According to PBEsol, cobalt atoms randomly occupying silicon lattice sites in cobalt silicide (CoSi<sub>2</sub>) (Fm-3m, No. 225) (starting from ferromagnetic order, with defects on 9% of silicon positions, or 5.8 out of 100 sites in the crystal) has an average magnitude of the atomic magnetic moments of 0.06 μ_B and a largest local magnetic moment magnitude of 1.24 μ_B.